Computed values

clean Si(001)-(2×1) with rebonded SB steps, reaction SiHCl3(g) → SiCl3* + H* (dissociative adsorption) at the two atoms of the upper terrace's last dimer (bare Si and bare Si), surface cell area 4.73 nm²
functional: r²SCAN+rVV10
remark: the steps were kept buckled, though a level form with spins is lower in some methods
d(Si–Si) at the TS (bond formed): 3.05 angstrom
d(H–Si) at the TS (bond formed): 1.71 angstrom
R(Si-H) in the transition-state geometry, bond broken: 1.58 angstrom
lower bound on ν‡ (imaginary mode, absolute value): 125 cm^-1

bare Si(001)-2×1 surface with one P atom occupying the closest equivalent top-layer position that has no bond to the site, reaction SiH3CH3(g) → SiH2CH3* + H* (dissociative adsorption) at the two atoms of one dimer (bare Si and bare Si), surface cell area 2.36 nm²
functional: r²SCAN+rVV10
d(Si–Si) at the TS (bond formed): 2.84 angstrom
d(H–Si) at the TS (bond formed): 1.59 angstrom
R(Si-H) in the transition-state geometry, bond broken: 1.74 angstrom
lower bound on ν‡ (imaginary mode, absolute value): 149 cm^-1

H-covered silicon (001) surface with 2×1 periodicity, apart from the reaction site, containing one subsurface C atom just under the reaction site, reaction SiH2Cl2(g) → SiH2Cl* + Cl* (dissociative adsorption) at the two atoms of one dimer (bare Si and bare Si), surface cell area 2.36 nm²
functional: r²SCAN+rVV10
d(Si–Si) at the TS (bond formed): 3.02 angstrom
d(Cl–Si) at the TS (bond formed): 2.39 angstrom
R(Si-Cl) in the transition-state geometry, bond broken: 2.17 angstrom
lower bound on ν‡ (imaginary mode, absolute value): 57 cm^-1